Formula  Space group  System  Functional  Remark  Ionization potential [eV]
CsScCdBr₆  P312, trigonal  (112̄0) surface plane, 10.5 Å slab  HISS  -  8.09
Sr₄BiTe₂Br  I4/mmm, tetragonal  (100) surface plane, 16.4 Å slab  HISS+SOC  -  3.61
Cd₂ZnSe₃  P3m1, trigonal  (112̄0) surface plane, 6.3 Å slab  r2SCAN+rVV10  -  5.90
Sb₆SSe₃Te₅  Cm, monoclinic  sheet, 1 monolayer  DFT (LDA)  doubtful  5.32
GeTe  P2₁2₁2₁, orthorhombic  sheet, 1 monolayer  rev-vdW-DF2  -  4.84
In3AlN3P  Cm  (010) surface, 10.7 Å film  DFT (r2SCAN)  -  4.71
VSCl  C2/m, monoclinic  sheet, 1 monolayer  optPBE-vdW  -  5.52
MgYAlGe₂  P3m1, trigonal  (112̄0) surface plane, 8.5 Å slab  r2SCAN+SOC  -  3.87